{"compound": "Tl2Ra2Ca2Cu3O10", "space_group": "Imm2", "method": "r2SCAN+U", "mean Bader basin volume (Tl) [Å³]": 19.3, "mean Bader basin volume (Ra) [Å³]": 25.5, "mean Bader basin volume (Ca) [Å³]": 11.1, "mean Bader basin volume (Cu) [Å³]": 10.8, "mean Bader basin volume (O) [Å³]": 13.4}
{"compound": "potassium nitrite", "space_group": "P2₁/c", "method": "r²SCAN", "mean Bader basin volume (K) [Å³]": 20.8, "mean Bader basin volume (N) [Å³]": 12.9, "mean Bader basin volume (O) [Å³]": 17.9}
{"compound": "RbCdPO4", "space_group": "P21/m", "method": "r²SCAN", "mean Bader basin volume (Rb) [Å³]": 26.3, "mean Bader basin volume (Cd) [Å³]": 14.7, "mean Bader basin volume (P) [Å³]": 2.8, "mean Bader basin volume (O) [Å³]": 16.1}
{"compound": "F₈Sn₂W", "space_group": "C2/m", "method": "r2SCAN+U+rVV10", "mean Bader basin volume (Sn) [Å³]": 22.2, "mean Bader basin volume (W) [Å³]": 11.3, "mean Bader basin volume (F) [Å³]": 15.5}
{"compound": "Ag₅Au₅Pd₂", "space_group": "C2/m", "method": "r²SCAN", "mean Bader basin volume (Pd) [Å³]": 16.1, "mean Bader basin volume (Ag) [Å³]": 15.5, "mean Bader basin volume (Au) [Å³]": 18.6}
{"compound": "Ag₂Mg₅", "space_group": "Ibam", "method": "r²SCAN", "mean Bader basin volume (Mg) [Å³]": 8.4, "mean Bader basin volume (Ag) [Å³]": 49.8}
{"compound": "BrInO₈S₂", "space_group": "C2/m", "method": "r²SCAN", "mean Bader basin volume (In) [Å³]": 11.1, "mean Bader basin volume (S) [Å³]": 3.5, "mean Bader basin volume (Br) [Å³]": 30.8, "mean Bader basin volume (O) [Å³]": 16.1}
{"compound": "OY₃", "space_group": "P6₃22", "method": "r²SCAN", "mean Bader basin volume (Y) [Å³]": 26.6, "mean Bader basin volume (O) [Å³]": 13.8}
{"compound": "molybdenum diphosphide", "space_group": "C2/m", "method": "r²SCAN", "mean Bader basin volume (Mo) [Å³]": 12.7, "mean Bader basin volume (P) [Å³]": 15.6}
{"compound": "K11Cd2Sb5", "space_group": "P-1", "method": "r2SCAN+rVV10", "mean Bader basin volume (K) [Å³]": 25.8, "mean Bader basin volume (Cd) [Å³]": 31.8, "mean Bader basin volume (Sb) [Å³]": 65.8}
{"compound": "La3RhSi2", "space_group": "Pnma", "method": "r²SCAN", "mean Bader basin volume (La) [Å³]": 24.7, "mean Bader basin volume (Rh) [Å³]": 23.2, "mean Bader basin volume (Si) [Å³]": 29.8}
{"compound": "ZrMo3Fe8", "space_group": "P3m1", "method": "r²SCAN", "mean Bader basin volume (Zr) [Å³]": 13.1, "mean Bader basin volume (Mo) [Å³]": 16.5, "mean Bader basin volume (Fe) [Å³]": 12.5}
{"compound": "MoTaTi₂", "space_group": "Immm", "method": "r²SCAN", "mean Bader basin volume (Ti) [Å³]": 12.1, "mean Bader basin volume (Ta) [Å³]": 21.0, "mean Bader basin volume (Mo) [Å³]": 21.8}
{"compound": "Mg4GaSn", "space_group": "C2/m", "method": "r²SCAN", "mean Bader basin volume (Mg) [Å³]": 9.5, "mean Bader basin volume (Ga) [Å³]": 41.5, "mean Bader basin volume (Sn) [Å³]": 48.9}
{"compound": "C₁₆H₁₂Cl₂HgN₄O₂", "space_group": "P1̄", "method": "r2SCAN+rVV10", "mean Bader basin volume (Hg) [Å³]": 21.4, "mean Bader basin volume (C) [Å³]": 9.4, "mean Bader basin volume (O) [Å³]": 18.1, "mean Bader basin volume (N) [Å³]": 13.8, "mean Bader basin volume (H) [Å³]": 5.5, "mean Bader basin volume (Cl) [Å³]": 31.0}
{"compound": "Ca₂CsF₇Rb₂", "space_group": "I4/mmm", "method": "r²SCAN", "mean Bader basin volume (Cs) [Å³]": 32.3, "mean Bader basin volume (Rb) [Å³]": 27.0, "mean Bader basin volume (Ca) [Å³]": 11.3, "mean Bader basin volume (F) [Å³]": 16.9}
{"compound": "Ga₃Cm(BO₃)₄", "space_group": "R32", "method": "r²SCAN", "mean Bader basin volume (Ga) [Å³]": 6.9, "mean Bader basin volume (Cm) [Å³]": 16.7, "mean Bader basin volume (B) [Å³]": 1.4, "mean Bader basin volume (O) [Å³]": 12.7}
{"compound": "Ag₅Ba₂Ga₃", "space_group": "P4̄m2", "method": "r²SCAN", "mean Bader basin volume (Ba) [Å³]": 26.9, "mean Bader basin volume (Ag) [Å³]": 23.7, "mean Bader basin volume (Ga) [Å³]": 21.5}
{"compound": "AsCu₂Te₄", "space_group": "P4̄2m", "method": "r2SCAN+rVV10", "mean Bader basin volume (Cu) [Å³]": 16.3, "mean Bader basin volume (As) [Å³]": 23.4, "mean Bader basin volume (Te) [Å³]": 34.3}
{"compound": "Sr2Mg6Au3", "space_group": "P-62m", "method": "r²SCAN", "mean Bader basin volume (Sr) [Å³]": 21.1, "mean Bader basin volume (Mg) [Å³]": 14.1, "mean Bader basin volume (Au) [Å³]": 49.8}
{"compound": "Pd₄SbZr", "space_group": "Cmmm", "method": "r²SCAN", "mean Bader basin volume (Zr) [Å³]": 12.9, "mean Bader basin volume (Pd) [Å³]": 17.3, "mean Bader basin volume (Sb) [Å³]": 18.4}
{"compound": "Br₆CeCs₂In", "space_group": "Pmmn", "method": "r2SCAN+U", "mean Bader basin volume (Cs) [Å³]": 42.4, "mean Bader basin volume (Ce) [Å³]": 20.8, "mean Bader basin volume (In) [Å³]": 31.5, "mean Bader basin volume (Br) [Å³]": 44.0}
{"compound": "Ga₂MgZn₆", "space_group": "Immm", "method": "r²SCAN", "mean Bader basin volume (Mg) [Å³]": 6.5, "mean Bader basin volume (Zn) [Å³]": 17.6, "mean Bader basin volume (Ga) [Å³]": 17.1}
{"compound": "SrSb2S4", "space_group": "Cmcm", "method": "r2SCAN+rVV10", "mean Bader basin volume (Sr) [Å³]": 19.0, "mean Bader basin volume (Sb) [Å³]": 19.8, "mean Bader basin volume (S) [Å³]": 28.3}